Simulation summary

amorphous In-Ga oxide (In:Ga = 1:2), O atom (bonded to 2 In and 1 Ga; 2.41 Å from the defect) at interstitial H (charge -1; as a hydroxyl; nearest metals In at 2.4 Å, In at 2.7 Å, In at 2.7 Å, In at 2.8 Å and In at 3.0 Å) / r²SCAN (remark: such values missed their lab check; a learned potential made the glass; it may ionize in a larger cell; metals trap two of the electrons, and in HSE06 such forms are almost never as stable as charge +1; includes a lasting rearrangement of the glass) / ¹⁷O quadrupolar coupling constant C_Q 5.54 MHz / asymmetry parameter η of the electric field gradient tensor 0.40
amorphous In-Ga-Zn oxide (In:Ga:Zn = 3:1:2), O atom (bonded to 3 In; 2.97 Å from the defect) at an O vacancy (charge +2; the missing O was bonded to 3 In and 1 Zn; nearest metals Zn at 1.9 Å, In at 1.9 Å, In at 2.6 Å, In at 2.9 Å and In at 3.0 Å) / LAK on r²SCAN geometries (remark: such values missed their lab check; a learned potential made the glass) / ¹⁷O quadrupolar coupling constant C_Q 5.19 MHz
amorphous oxide with a metal composition of In:Ga:Zn = 3:1:1, O atom (bonded to 2 In and 1 Ga at 1.89 to 2.24 Å), quenched structure 1, no defects / LAK on r²SCAN geometries (remark: such values missed their lab check; a learned potential made the glass) / ¹⁷O quadrupolar coupling constant C_Q 3.62 MHz
non-crystalline Ga<sub>2</sub>O<sub>3</sub>, O atom (bonded to 3 Ga; 2.46 Å from the defect) at an O vacancy holding one H (charge -1; as H on metal; the missing O was bonded to 4 Ga; nearest metals Ga at 1.9 Å, Ga at 2.1 Å, Ga at 2.2 Å, Ga at 2.3 Å and Ga at 3.2 Å) / HSE06 on r²SCAN geometries (remark: such values missed their lab check; a learned potential made the glass; metals trap two of the electrons, and in HSE06 such forms are almost never as stable as charge +1) / ¹⁷O quadrupolar coupling constant C_Q 6.27 MHz
amorphous oxide with a metal composition of In:Ga:Zn = 2:2:1, O atom (bonded to 1 In, 2 Ga and 1 Zn at 1.92 to 2.26 Å), quenched structure 2, no defects / HSE06 on r²SCAN geometries (remark: such values missed their lab check; a learned potential made the glass) / ¹⁷O quadrupolar coupling constant C_Q -2.56 MHz
underdense amorphous InGaZnO<sub>4</sub> of density 5.53 g/cm³, O atom (bonded to 4 In; 3.51 Å from the defect) at interstitial H (charge -1; as a hydroxyl; nearest metals Ga at 2.3 Å, Zn at 2.4 Å, Zn at 2.7 Å, Ga at 2.8 Å and In at 2.9 Å) / HSE06 on r²SCAN geometries (remark: such values missed their lab check; a learned potential made the glass; metals trap two of the electrons, and in HSE06 such forms are almost never as stable as charge +1) / ¹⁷O quadrupolar coupling constant C_Q 2.07 MHz
a-In-Zn-O (cation ratio In:Zn = 1:5), O atom (bonded to 1 In and 3 Zn at 1.94 to 2.17 Å) (the lower in coupling of 2 such), quenched structure 1, no defects / r²SCAN (remark: such values missed their lab check; a learned potential made the glass) / ¹⁷O quadrupolar coupling constant C_Q -2.92 MHz / asymmetry parameter η of the electric field gradient tensor 0.50
a-Ga-Zn-O (cation ratio Ga:Zn = 2:1), O atom (bonded to 2 Ga and 1 Zn; 2.63 Å from the defect) at an O vacancy holding one H (charge -1; as H on metal; the missing O was bonded to 3 Ga; nearest metals Ga at 1.8 Å, Ga at 2.4 Å, Ga at 2.5 Å, Ga at 2.6 Å and Zn at 3.0 Å) / LAK on r²SCAN geometries (remark: such values missed their lab check; a learned potential made the glass; metals trap two of the electrons, and in HSE06 such forms are almost never as stable as charge +1) / ¹⁷O quadrupolar coupling constant C_Q 4.60 MHz